amorphous InGaZnO4, O atom (bonded to 1 In, 1 Ga and 2 Zn at 1.92 to 2.13 Å), defect-free, quenched sample 7
functional: LAK on r²SCAN geometries
remark: such values missed their lab check; a learned potential made the glass
¹⁷O quadrupolar coupling constant C_Q: 1.77 MHz